Calculated properties

* C4H6MnO5 [Pna2_1, No. 33]: r2SCAN+U+rVV10 c-axis hole effective mass 15 mₑ, m*_h,b 36 mₑ, a-axis hole mass m_h,a 44 mₑ
* CoPd2 [I4/mmm]: r2SCAN Im ε_inter at ħω = 3 eV 11, Im ε_inter at ħω = 5 eV 4.9
* RuSrF6 [R-3m, No. 166]: r2SCAN ΔE_f -2.87 eV per atom
* TiS [P-6m2]: r2SCAN lightness in the CIE L*a*b* color space 75, redness (a*) 0.00, colour coordinate b* -1, C* 1
* K3PmAc2S6 [C2/m]: r2SCAN+rVV10 electron band mass 0.61 mₑ
* BeCdSe2 [Pmc2_1, No. 26]: r2SCAN shifted to the HSE06 gap calculated offset of the absorption onset above the band gap 0.20 eV, direct absorption edge (α = 10 μm⁻¹) 3.69 eV, α_dir(589 nm) 0.00 per μm, ideal PCE at 0.5 μm absorber thickness (direct transitions only) 9.2 %
* Rh3V12Si [Pmmm, No. 47]: r2SCAN PDOS(E_F) of vanadium 3d orbitals per eV per atom of V 0.78, PDOS(E_F) of rhodium 4d orbitals per eV per atom of Rh 0.26, PDOS(E_F) of silicon 3p orbitals per eV per atom of Si 0.11
* NpPtK2O6 [I4/mmm, No. 139]: r2SCAN number of 5f electrons per neptunium atom in filled states 3.6, mean energy of the filled neptunium 5f states measured from the Fermi level -2.97 eV, number of 2p electrons per oxygen atom in filled states 4.6, mean energy of the filled oxygen 2p states measured from the Fermi level -3.66 eV
* Ga4In7 [P-6m2, No. 187]: r2SCAN real part of the dielectric function at 633 nm -38, ε_2 at 633 nm 22
* In4HgZr5 [P4/mmm, No. 123]: r2SCAN number of 4d electrons per zirconium atom in filled states 3.2, mean energy of the filled zirconium 4d states measured from the Fermi level -1.57 eV, number of 5d electrons per mercury atom in filled states 9.8, mean energy of the filled mercury 5d states measured from the Fermi level -7.78 eV, number of 5s electrons per indium atom in filled states 1.1, mean energy of the filled indium 5s states measured from the Fermi level -6.18 eV
* ZrPbF6 [Fm-3m, No. 225]: r2SCAN number of 6s electrons per lead atom in filled states 1.9, occupied Pb 6s band centre relative to the VBM -3.80 eV, number of 6p electrons per lead atom in filled states 0.5, occupied Pb 6p band centre relative to the VBM -3.48 eV, number of 4d electrons per zirconium atom in filled states 1.5, occupied Zr 4d band centre relative to the VBM -3.41 eV
* Cu4Dy4K2S9 [C2/m, No. 12]: r2SCAN shifted to the HSE06 gap principal refractive index at 589 nm (21° from a) 2.61, index of refraction along b at a wavelength of 589 nm 2.64, refractive index at 589 nm at 41° to the c axis 2.78